DFT results

We ran DFT-HSE06 on tetragonal AgAl3As2Te2 (No. 115) and found that its theoretical smallest valence-to-conduction band separation at the same k-point is 1.67 eV, its theoretical energy gap including spin-orbit interaction is 1.51 eV, its crystallographic density Dx is 4.63 g cm⁻³ and its energy relative to the most stable decomposition products is 33 meV per atom.
We ran DFT-HSE06 on tetragonal AgZn2InS4 (No. 121) and found that its theoretical smallest valence-to-conduction band separation at the same k-point is 2.18 eV.